First-principles data

compound; system; method; effective coordination number of Tb; mean bond length of Tb [Å]; effective coordination number of Hf; mean bond length of Hf [Å]; effective coordination number of O; mean bond length of O [Å]
Tb-doped polar orthorhombic HfO₂ (Pca2₁) with Tb on 6.25% of cation sites and charge-compensating vacancies on 1.56% of O sites; zero pressure, one Hf₃₀Tb₂O₆₃ SQS; r2SCAN+rVV10; 6.4; 2.278; 6.7; 2.129; 3.4; 2.133